Calculated properties

PET-MAD-S 1.6 (machine-learned potential) run on cadmium thiogallate (CdGa₂S₄), ε_[100] = +3%, uniaxial finished: strain energy E_s = 2.574 meV per atom, uniaxial normal stress (compression negative) = 1.262 GPa
GFN1-xTB (tight binding) run on SnSi7C8 [P3m1] finished: softest optical mode frequency at q = 0 (negative if unstable) = 67.95 1/cm
CHGNet 0.3.0 (machine-learned potential) run on Ba₄AlFeNb₂O₁₂ [Amm2, No. 38] finished: atomic volume = 13.7 A^3/atom
r2SCAN+rVV10 run on Cd3SeTe2 [Imm2], -0.75% biaxial strain in the (010) plane finished: hole eff. mass (directional harmonic avg.) = 0.211 m0, strain energy E_s = 0.925 meV per atom, mean in-plane stress (negative in compression) = -0.517 GPa